{"compound": "BaGa₂O₄ (barium gallate)", "space_group": "Cmc2₁, #36", "system": "(130) face, O (out of GaO) termination above Ga (out of GaO) and Ba, from the bulk band edges", "method": "r2SCAN", "ionization energy [eV]": 6.3}
{"compound": "W (tungsten)", "space_group": "Im3̄m, #229", "system": "interstitial tungsten (Wᵢ) diffusion, path: the easiest", "method": "r2SCAN on a learned potential's paths", "migration barrier [eV]": 0.15}
{"compound": "InGaZnO₄ (IGZO)", "space_group": "P2/m, #10", "system": "Li_Zn-V_In pair, alloy in an ordered configuration", "method": "HSE06", "remark": "Li_Zn–v_In can rearrange into a lower defect", "binding energy (positive if they attract) (Li_Zn(-1) + v_In(-2) → Li_Zn–v_In(-3)) [eV]": -0.18}
{"compound": "As₂SSe₂", "space_group": "C2/m, #12", "system": "F_S", "method": "r2SCAN+rVV10 with HSE06 band edges", "zero phonon line (electron capture at charge 0) [eV]": 0.67, "relaxation energy (electron capture at charge 0) [eV]": 0.40, "mean phonon energy (electron capture at charge 0) [meV]": 19, "lower bound on the Huang Rhys factor (electron capture at charge 0)": 21.3, "classical barrier to nonradiative capture (electron capture at charge 0) [eV]": 0.04}